Compound & Space group & System & Functional & Remark & Result \\
\hline
bare Ru(0001) slab & - & reaction MeSH → SMe* + H* (by S-H scission; MeSH = methanethiol), 1.01 nm² cell & r2SCAN+rVV10 & this method missed its lab check on barriers & E$_a$ from the adsorbed state 0.17 eV; saddle-point energy relative to the isolated reactants -1.63 eV \\
gas-phase reaction BH2Et → BHEt + H & - & - & a collision-limit estimate on ωB97M(2)//PBE0-D3(BJ) & not checked against measurements & log10 of an upper bound on the high-pressure rate constant in s⁻¹ at 200 °C -31.2; log10 of an upper bound on the high-pressure rate constant in s⁻¹ at 300 °C -22.8; log10 of an upper bound on the high-pressure rate constant in s⁻¹ at 400 °C -16.9 \\
rutile TiO$_2$ supercell (8 formula units) with 2 Sc and 2 Ta substituting for Ti atoms & - & lowest arrangement found, stress-free, space group Imma, the ideal rutile cell's axes a ≤ b, single domain at 0 K and fixed strain & r2SCAN+rVV10 with PBEsol's Born charges and ε∞ & this method missed its lab check; a very soft mode makes the permittivity uncertain along one axis; functionals disagree on whether it's polar; undoped rutile TiO2 comes out much too soft & mean zero-frequency dielectric permittivity ε(0) 480; static dielectric constant along a 51.3; static dielectric constant along b 51.3; static ε$_r$ along c 1340 \\
SrNi$_2$P$_4$ & Fddd & r2SCAN structure, axes a < b < c & hybrid DFT (HSE06) & - & Fermi velocity averaged over the Fermi surface 5.17 ×10⁵ m/s \\